Computed values

WMo3 (P2/m); PBE+SOC; average DOS within approximately ±0.2 eV of the Fermi level: 0.568 states/eV per atom; mean carrier speed at the Fermi energy: 7.085 10⁵ m/s
VWO4 (#119); rev-vdW-DF2; average DOS within approximately ±0.2 eV of the Fermi level: 0.360 states/eV per atom